Computed values

compound, space group, case, method, remark, result
YPd2Sn, Fm-3m, at 2.5 GPa, r2SCAN+SOC, -, density of states within about 0.2 eV of the Fermi energy 0.471 states/eV per atom; ⟨v_F⟩ 5.332 10⁵ m/s
LaNi4Zn, Cmmm, -, LDA, -, density of states within about 0.2 eV of the Fermi energy 0.617 states/eV per atom
GaAl₄Pt, P4/mmm, -, HSE06, -, density of states within about 0.2 eV of the Fermi energy 0.222 states/eV per atom
CoIrNb, P6₃/mmc, uniaxial strain ∥ [112̄0]: +3.6%, HSE06, -, density of states within about 0.2 eV of the Fermi energy 0.513 states/eV per atom; strain energy per atom 19.53 meV per atom; uniaxial tensile stress (negative in compression) 12.84 GPa
SnIrSe₄, C2/m, +1.6% isotropic strain within the (100) plane, HSE06+D3(BJ), -, density of states within about 0.2 eV of the Fermi energy 0.390 states/eV per atom; strain energy per atom 5.978 meV per atom; mean in-plane normal stress in the tension-positive convention 2.708 GPa
Ni₂B, I4/mcm, under 4.5 GPa, AM05, -, density of states within about 0.2 eV of the Fermi energy 0.601 states/eV per atom
CuW₂Ta₂, I4/mmm, -, HISS, -, density of states within about 0.2 eV of the Fermi energy 0.417 states/eV per atom
cubic TaC, -, +0.8% isotropic strain within the (110) plane, HSE03+SOC, -, density of states within about 0.2 eV of the Fermi energy 0.266 states/eV per atom; ⟨v_F⟩ 11.29 10⁵ m/s; strain energy per atom 3.075 meV per atom; mean in-plane normal stress in the tension-positive convention 5.570 GPa
Al₅LaY₄, P4/mmm, -, LDA, -, density of states within about 0.2 eV of the Fermi energy 0.375 states/eV per atom
HgMg₃O₄, Pmm2, -, optB86b-vdW, -, density of states within about 0.2 eV of the Fermi energy 0.033 states/eV per atom
In₃Ge, I4/mmm, -, HSE06, doubtful: it relaxed to a cell whose proportions differ from the given one's by over 8%, density of states within about 0.2 eV of the Fermi energy 0.431 states/eV per atom; ⟨v_F⟩ 10.04 10⁵ m/s
Sr₃BaSiGe₃, Pmm2, -, r2SCAN, -, density of states within about 0.2 eV of the Fermi energy 0.279 states/eV per atom
Ga₂V₃HfC₂, P3m1, -, LDA, -, density of states within about 0.2 eV of the Fermi energy 0.535 states/eV per atom
Al₃Cu₂NiScY₂, Amm2, -, vdW-DF3-opt2, -, density of states within about 0.2 eV of the Fermi energy 0.799 states/eV per atom
SnCdSr, P6₃mc, -, rMS-RPBEl, -, density of states within about 0.2 eV of the Fermi energy 0.102 states/eV per atom
ZrHfGeN, P6̄m2, at the lattice parameters of HfZrSnN, r2SCAN-L, -, density of states within about 0.2 eV of the Fermi energy 0.412 states/eV per atom